Calculated properties

Within GFN1-xTB (tight binding), Ge-I is found to have an energy relative to the P43212 structure of -149.9 meV/atom. Within PET-MAD-S 1.6 (machine-learned potential), alpha-CdP2 is found to have an energy relative to the P43212 structure of -1.00 meV/atom. Within MACE-MPA-0 (machine-learned potential), α-quartz SiO2 (#154) is found to have an energy relative to the P43212 structure of 8.87 meV/atom.